First-principles data

According to DFT (PBEsol), Li2PbGeS3Se (Cm, monoclinic) (+1% equibiaxial strain in (010)) (remark: without LO-TO splitting) has a highest-frequency Γ mode without LO–TO splitting of 379 1/cm.

At the PET-MAD-S 1.6 (machine-learned potential) level, Cs3TlF4 (R3m, rhombohedral) ((0001) biaxial strain, ε∥ = +2%, ε⊥ = 0) shows an E(ε) − E(0) of 3.157 meV/atom and an avg. in-plane stress (+ = tension) of 0.918 GPa.

According to DFT (PBEsol), Ba4Si2Se7S (Pm, monoclinic) (remark: doubtful) has an electron band mass of 0.68 m_0.

At the DFT (PBEsol) level, AgCuAl2Se4 (I-4, tetragonal) (at 4 GPa) shows a cell volume per atom of 21 Å^3/atom.